Compound & Space group & Method & Magnitude of the Ni quadrupole coupling constant [MHz] & Highest nuclear quadrupole resonance frequency of nickel [MHz] & zz component of the In electric-field-gradient tensor in its principal axis system [×10²¹ V/m²] & EFG asymmetry parameter η at the In site & Magnitude of the In quadrupole coupling constant [MHz] & Highest nuclear quadrupole resonance frequency of indium [MHz] \\
\hline
SrNi$_{2}$In & R-3m & r2SCAN & 12.1 & 6.03 & 23.1 & 0.00 & 432 & 71.9 \\